DFT results

hexagonal Mn3Ge (space group P63/mmc), dilute Sn solute
functional: DFT (r2SCAN)
remark: it replaces Ge; with a chemical potential of -0.48 eV for the replaced atom
solution enthalpy referenced to the pure solute element: 0.19 eV

LaIrSi (space group P213), dilute Sb solute
functional: DFT (r2SCAN)
remark: it replaces Si; with a chemical potential of -1.7 eV for the replaced atom
solution enthalpy referenced to the pure solute element: -1.20 eV